| crystal | space group | method | energy of formation [eV per atom] |
|---|---|---|---|
| trigonal MgGa2O2 | No. 156 | r2SCAN meta-GGA | -1.77 |
| Al2SeF4 | Cmcm | r²SCAN+rVV10 | -3.12 |